Calculated properties

TaTl2CsO4 (Cm, #8) by GGA-PBEsol → orientationally averaged electronic relative permittivity εr,∞ 4.143, directionally averaged long-wavelength refractive index 2.035
aluminum orthotantalate (AlTaO4) (Cmmm, #65) by r²SCAN+D3(BJ)-ATM → orientationally averaged electronic relative permittivity εr,∞ 4.304, directionally averaged long-wavelength refractive index 2.075
Li4IClBr2 (I-4, #82) by r²SCAN+D3(BJ)-ATM → orientationally averaged electronic relative permittivity εr,∞ 2.758, directionally averaged long-wavelength refractive index 1.661, refractive index difference ne − no 0.000
PtCs2H2 (I4/mmm, #139) by r²SCAN → orientationally averaged electronic relative permittivity εr,∞ 4.408, directionally averaged long-wavelength refractive index 2.100